Simulation summary

CuAl2PSe2 (I-4m2); TASK; CBM effective mass: 0.54 mₑ
C4H7BrINS2 (Cc), -1.5% uniaxial strain along [100]; r2SCAN+D3(BJ); CBM effective mass: 5.94 mₑ
AlGeTe3 (P-31m); vdW-DF2; CBM effective mass: 0.11 mₑ
Sb4SSe3Te2 (R3m); r2SCAN+rVV10; CBM effective mass: 0.16 mₑ
C16H4Br4N4 (P-1), +3.6% biaxial strain in the (100) plane; vdW-DF2; CBM effective mass: 3.34 mₑ
rock salt zinc oxide (Fm-3m), -1.5% uniaxial strain along [111]; HSEsol; CBM effective mass: 0.22 mₑ [experiment: unstrained ZnO (P63mc): electron mass = 0.27 m_e (mean value)]
PSnF7 (P-1); rVV10; CBM effective mass: 1.18 mₑ
C17H15NS4 (P1); rVV10 (remark: doubtful: the cell isn't fully relaxed); CBM effective mass: 3.21 mₑ
LaAgSeSO8 (P3m1); PBEsol; CBM effective mass: 0.62 mₑ
8H-silicon carbide, -1.6% biaxial strain in the (11-20) plane; WC; CBM effective mass: 0.37 mₑ [experiment: unstrained SiC (α, wurtzite, P63mc): electron mass = 0.6 m_e]
C18H10Br2N2 (P21/c); PBEsol+D3(BJ) (remark: doubtful); CBM effective mass: 4.18 mₑ
Na2SiMoN4 (I-4), +3% biaxial strain in the (001) plane; PBEsol; CBM effective mass: 1.14 mₑ
Na8Mo2N4SO3 (P1), at 2.5 GPa; PBEsol; CBM effective mass: 0.95 mₑ
InAl4BAs6 (Cm); PBEsol (remark: doubtful: the gap is so narrow that the bands may be inverted); CBM effective mass: 0.13 mₑ
CSe2 (P42/mnm); MS2; CBM effective mass: 1.37 mₑ
Ag3AuHg2O8 (P-1); optB88-vdW; CBM effective mass: 2.67 mₑ
In4Ga2Se5S (P3m1), at 2 GPa; MS-B86bl; CBM effective mass: 0.12 mₑ
cadmium silicon phosphide chalcopyrite; r2SCAN; CBM effective mass: 0.34 mₑ
AgAlSiTe4 (I-4), +1.6% uniaxial strain along [001]; LAK; CBM effective mass: 0.56 mₑ
Ca2BiInS5 (Cmc2_1), at 6 GPa; r2SCAN; CBM effective mass: 0.31 mₑ
CaZrIrAl (F-43m); PBEsol (remark: doubtful); CBM effective mass: 0.92 mₑ
CH7N7O4 (Pc); LDA (remark: doubtful); CBM effective mass: 7.10 mₑ
CsScSe2 (C2/c); SOGGA; CBM effective mass: 1.43 mₑ
CsMg3ZnPAs2 (Pmm2), -1% biaxial strain in the (010) plane; r2SCAN; CBM effective mass: 0.32 mₑ
K3Rb3H4Cl2 (C2); BLYP+D3; CBM effective mass: 0.63 mₑ
Ca2CdZnSe4 (I-42m); vdW-DF2; CBM effective mass: 0.18 mₑ
strontium orthovanadate (C2), +1.6% biaxial strain in the (001) plane; SOGGA11 (remark: doubtful); CBM effective mass: 2.59 mₑ
SnI3Br (Pmn21); TM (remark: doubtful); CBM effective mass: 1.34 mₑ
tetragonal barium tungstate; PBEsol (remark: doubtful); CBM effective mass: 1.60 mₑ
Ba2TlO3F (P4/nmm); r2SCAN; CBM effective mass: 0.32 mₑ
InGaS3 (P61); PBEsol; CBM effective mass: 0.22 mₑ
C6H6N2O4S (Cc); HSE06+D3 (remark: doubtful); CBM effective mass: 4.58 mₑ